First-principles data

Calculations on interstitial Li in ScPdPt6 (space group P4/mmm) with r²SCAN yield a binding energy of an extra lithium atom to the host lattice of -1.51 eV, a voltage for inserting one lithium atom of -1.51 V, a V(host + one Li atom) − V(host) of 11.9 Å3 and a change in total magnetic moment of the cell on adding one Li atom of 0.00 Bohr magnetons.
Calculations on an interstitial Li atom in rhombohedral VMo2C2 (vanadium molybdenum carbide) (space group R-3m) with r²SCAN yield a binding energy of an extra lithium atom to the host lattice of -3.43 eV, a voltage for inserting one lithium atom of -3.43 V, a V(host + one Li atom) − V(host) of 9.7 Å3 and a change in total magnetic moment of the cell on adding one Li atom of 0.00 Bohr magnetons.
With r²SCAN, we obtain for an interstitial Li atom in rhombohedral HfMoC2 (hafnium molybdenum carbide) (space group R3m) a binding energy of an extra lithium atom to the host lattice of -2.22 eV, a voltage for inserting one lithium atom of -2.22 V, a V(host + one Li atom) − V(host) of 5.8 Å3 and a change in total magnetic moment of the cell on adding one Li atom of 0.00 Bohr magnetons.
Calculations on an interstitial Li atom in orthorhombic BiInO4 (bismuth indium oxide) (space group Cmmm) with r²SCAN yield a binding energy of an extra lithium atom to the host lattice of 3.41 eV, a voltage for inserting one lithium atom of 3.41 V, a V(host + one Li atom) − V(host) of 9.6 Å3 and a change in total magnetic moment of the cell on adding one Li atom of 0.00 Bohr magnetons.
Calculations on an interstitial Li atom in B8 AlP with r²SCAN yield a binding energy of an extra lithium atom to the host lattice of 0.16 eV, a voltage for inserting one lithium atom of 0.16 V, a V(host + one Li atom) − V(host) of 10.2 Å3 and a change in total magnetic moment of the cell on adding one Li atom of 0.00 Bohr magnetons.
Calculations on interstitial Li in Sc6N5 (space group C2/m) with r²SCAN yield a binding energy of an extra lithium atom to the host lattice of -2.89 eV, a voltage for inserting one lithium atom of -2.89 V, a V(host + one Li atom) − V(host) of 8.5 Å3 and a change in total magnetic moment of the cell on adding one Li atom of 0.00 Bohr magnetons.
With r2SCAN+rVV10, we obtain for an interstitial Li atom in tetragonal ordered Mg0.75Cd0.25Te (space group P-4m2) (remark: may include the filling of a band) a binding energy of an extra lithium atom to the host lattice of -0.57 eV and a voltage for inserting one lithium atom of -0.57 V.
With r²SCAN, we obtain for an interstitial Li atom in orthorhombic Pt3Cu intermetallic (space group Cmmm) a binding energy of an extra lithium atom to the host lattice of -0.85 eV, a voltage for inserting one lithium atom of -0.85 V, a V(host + one Li atom) − V(host) of 9.3 Å3 and a change in total magnetic moment of the cell on adding one Li atom of 0.00 Bohr magnetons.
Calculations on an interstitial Li atom in orthorhombic ZrPbO3 with r²SCAN (remark: may include the filling of a band) yield a binding energy of an extra lithium atom to the host lattice of -0.62 eV and a voltage for inserting one lithium atom of -0.62 V.
Calculations on an interstitial Li atom in monoclinic Hg2CdSe3 (mercury cadmium selenide) (space group Cc) with r2SCAN+rVV10 yield a binding energy of an extra lithium atom to the host lattice of 1.21 eV, a voltage for inserting one lithium atom of 1.21 V, a V(host + one Li atom) − V(host) of 15.7 Å3 and a change in total magnetic moment of the cell on adding one Li atom of 0.00 Bohr magnetons.
With r²SCAN, we obtain for interstitial Li in monoclinic ZrO2 (space group P21/c) (remark: may include the filling of a band) a binding energy of an extra lithium atom to the host lattice of -0.89 eV and a voltage for inserting one lithium atom of -0.89 V.
With r²SCAN, we obtain for an interstitial Li atom in orthorhombic Ca2Ga3 intermetallic (space group Fdd2) a binding energy of an extra lithium atom to the host lattice of -0.91 eV, a voltage for inserting one lithium atom of -0.91 V, a V(host + one Li atom) − V(host) of 15.2 Å3 and a change in total magnetic moment of the cell on adding one Li atom of 0.00 Bohr magnetons.
Calculations on interstitial Li in Ca3Ga2Sn2 (space group Immm) with r²SCAN yield a binding energy of an extra lithium atom to the host lattice of -0.61 eV, a voltage for inserting one lithium atom of -0.61 V, a V(host + one Li atom) − V(host) of 10.7 Å3 and a change in total magnetic moment of the cell on adding one Li atom of 0.00 Bohr magnetons.
Calculations on interstitial Li in D03 Fe3Co (space group Fm-3m) with r²SCAN yield a binding energy of an extra lithium atom to the host lattice of -4.85 eV, a voltage for inserting one lithium atom of -4.85 V, a V(host + one Li atom) − V(host) of 13.7 Å3 and a change in total magnetic moment of the cell on adding one Li atom of 0.42 Bohr magnetons.
With r²SCAN, we obtain for interstitial Li in NiGe64 (space group R-3m) a binding energy of an extra lithium atom to the host lattice of -0.12 eV, a voltage for inserting one lithium atom of -0.12 V, a V(host + one Li atom) − V(host) of 14.8 Å3 and a change in total magnetic moment of the cell on adding one Li atom of 0.00 Bohr magnetons.
Calculations on an interstitial Li atom in tetragonal In2MgGeN4 (space group I-42m) with r²SCAN (remark: may include the filling of a band) yield a binding energy of an extra lithium atom to the host lattice of -0.07 eV and a voltage for inserting one lithium atom of -0.07 V.
Calculations on interstitial Li in GdInO3 (space group P63cm) with r²SCAN (remark: may include the filling of a band) yield a binding energy of an extra lithium atom to the host lattice of -0.06 eV and a voltage for inserting one lithium atom of -0.06 V.
Calculations on interstitial Li in Hf3N (space group R-3c) with r²SCAN yield a binding energy of an extra lithium atom to the host lattice of -2.31 eV, a voltage for inserting one lithium atom of -2.31 V, a V(host + one Li atom) − V(host) of 11.8 Å3 and a change in total magnetic moment of the cell on adding one Li atom of 0.00 Bohr magnetons.
Calculations on an interstitial Li atom in hexagonal Ni7B3 (nickel boride) (space group P6_3mc) with r²SCAN yield a binding energy of an extra lithium atom to the host lattice of -1.89 eV, a voltage for inserting one lithium atom of -1.89 V, a V(host + one Li atom) − V(host) of 9.9 Å3 and a change in total magnetic moment of the cell on adding one Li atom of 0.00 Bohr magnetons.
With r²SCAN, we obtain for an interstitial Li atom in L12 Al3Hf (space group Pm-3m) a binding energy of an extra lithium atom to the host lattice of -1.89 eV, a voltage for inserting one lithium atom of -1.89 V, a V(host + one Li atom) − V(host) of 12.4 Å3 and a change in total magnetic moment of the cell on adding one Li atom of 0.00 Bohr magnetons.
Calculations on interstitial Li in NiPt3Si4 (space group P21/m) with r²SCAN (remark: with one Ni atom pushed out of its site, with the framework broken) yield a binding energy of an extra lithium atom to the host lattice of -0.69 eV.
Calculations on an interstitial Li atom in cubic ordered In0.125Ga0.875Sb (space group F-43m) with r2SCAN+rVV10 yield a binding energy of an extra lithium atom to the host lattice of 0.09 eV, a voltage for inserting one lithium atom of 0.09 V, a V(host + one Li atom) − V(host) of 21.2 Å3 and a change in total magnetic moment of the cell on adding one Li atom of 0.00 Bohr magnetons.
Calculations on an interstitial Li atom in hexagonal YCoC6N6 (space group P6_3/mmc) with r²SCAN yield a binding energy of an extra lithium atom to the host lattice of 0.20 eV, a voltage for inserting one lithium atom of 0.20 V, a V(host + one Li atom) − V(host) of -1.0 Å3 and a change in total magnetic moment of the cell on adding one Li atom of 1 Bohr magnetons.
Calculations on an interstitial Li atom in orthorhombic Lu2W3O12 (lutetium tungsten oxide) (space group Pbcn) with r²SCAN yield a binding energy of an extra lithium atom to the host lattice of 0.53 eV, a voltage for inserting one lithium atom of 0.53 V, a V(host + one Li atom) − V(host) of -29.2 Å3 and a change in total magnetic moment of the cell on adding one Li atom of 1 Bohr magnetons.
Calculations on an interstitial Li atom in monoclinic SrBiO3 (strontium bismuth oxide) (space group P2_1/c) with r²SCAN (remark: may include the filling of a band) yield a binding energy of an extra lithium atom to the host lattice of 0.97 eV and a voltage for inserting one lithium atom of 0.97 V.
With r2SCAN+U, we obtain for an interstitial Li atom in triclinic BaDyFe4O7 (barium dysprosium iron oxide) (space group P1) (remark: 4f moments left out) a binding energy of an extra lithium atom to the host lattice of 0.55 eV, a voltage for inserting one lithium atom of 0.55 V, a V(host + one Li atom) − V(host) of 10.0 Å3 and a change in total magnetic moment of the cell on adding one Li atom of -1 Bohr magnetons.
With r²SCAN, we obtain for an interstitial Li atom in orthorhombic HgZn2O3 (mercury zinc oxide) (space group Fdd2) a binding energy of an extra lithium atom to the host lattice of 2.21 eV, a voltage for inserting one lithium atom of 2.21 V, a V(host + one Li atom) − V(host) of 6.4 Å3 and a change in total magnetic moment of the cell on adding one Li atom of 0.00 Bohr magnetons.
With r²SCAN, we obtain for interstitial Li in Sc3Zr5N8 (space group R-3m) a binding energy of an extra lithium atom to the host lattice of -3.45 eV, a voltage for inserting one lithium atom of -3.45 V, a V(host + one Li atom) − V(host) of 6.6 Å3 and a change in total magnetic moment of the cell on adding one Li atom of 0.00 Bohr magnetons.
With r²SCAN, we obtain for an interstitial Li atom in rhombohedral GdScO2 (gadolinium scandium oxide) (space group R-3m) a binding energy of an extra lithium atom to the host lattice of -0.77 eV, a voltage for inserting one lithium atom of -0.77 V, a V(host + one Li atom) − V(host) of 4.7 Å3 and a change in total magnetic moment of the cell on adding one Li atom of 1 Bohr magnetons.
Calculations on an interstitial Li atom in tetragonal Mn2CeGe4O12 (space group P4/nbm) with r²SCAN yield a binding energy of an extra lithium atom to the host lattice of 2.55 eV, a voltage for inserting one lithium atom of 2.55 V, a V(host + one Li atom) − V(host) of 5.9 Å3 and a change in total magnetic moment of the cell on adding one Li atom of 1 Bohr magnetons.